First-principles data

When N on O's site in amorphous InGaZnO4 of low density (5.53 g/cm³) (at an O site originally bonded to Ga at 1.88 Å, Zn at 1.99 Å, Ga at 2.02 Å, In at 2.31 Å, Fermi level at the conduction band minimum, against ½N2 and ½O2) is calculated with hybrid DFT (HSE06) (remark: a learned potential made the glass; not checked against measurements, and a related check on crystals missed; one site in one model), the E^f (q = +1) is 5.09 eV and the E^f (q = -1) is 3.50 eV.

We ran r²SCAN+rVV10 on a gain peak (mostly the O-H stretch of hydrogen-bonded OH bonded to Si; the lower in wavenumber of 2 such) in the infrared difference spectrum (after less before, reacting groups only, field normal to the surface, 20 cm-1 line width) of the step O-SiH3* + H2O → O-SiH2(OH)* + H2 (earlier: SiH3(NiPr2) binds at O-H and loses NiPr2 as HNiPr2) on α-cristobalite SiO$_2$(101) surface with 4.9 single silanol groups per nm² (simulation cell of 1.6 nm²) (remark: such values missed their lab check in r2SCAN+rVV10; the product may have lower forms) and found that its harmonic frequency is 3431 cm⁻¹.